Calculated properties

SrNbNO2 (Ima2), As substitutional on N (As_N), substitution level 1/6 by r2SCAN meta-GGA → unit-cell edge length a 7.947 angstrom, b 5.963 angstrom, lattice constant c 6.064 angstrom, mean nearest-neighbor distance d_NN of the dopant site 2.344 angstrom, ΔV_atom/V_atom 6.659 %
Cu3PSe4 (Pmn21), Co substituting for Cu (site 2 of 2), 1 in 12 by HSE06 hybrid DFT → total spin magnetic moment of the cell 2 μB, largest on-site spin moment 1.915 μB
Pd6Sn2Si, slab cut parallel to the (10-10) plane, about 12 Å thick, orientation given in the ordered crystal's axes, with silver in place of the outermost palladium by r2SCAN meta-GGA → E_vac − E_F 4.4 eV
TaNiGe (P-62m), neutral Ni-on-Ta antisite defect (Ni_Ta), pure-element reservoirs, 27-atom supercell by MACE-MPA-0 (machine-learned potential) → E_form 0.3 eV
Pt3Ag5 (R-3m), Au substitutional on Ag (Au_Ag) (site 1 of 3), substitution level 1/20 by r2SCAN meta-GGA → unit-cell edge length a 5.647 angstrom, lattice constant c 14.16 angstrom, average bond length at the dopant site (12 nearest neighbors) 2.849 angstrom, ΔV_atom/V_atom 0.066 %
IrRh (Pmmn), (110) surface plane, thickness t = 6.6 Å by HSE06 hybrid DFT → E_vac − E_F 5.1 eV
Sc2CF2 (P-3m1), atomically thin sheet, 1-layer by rVV10 → EA 4.1 eV
AlB7Sb8 (Imm2) by PET-OMat-S (machine-learned potential) → bulk modulus B 77 GPa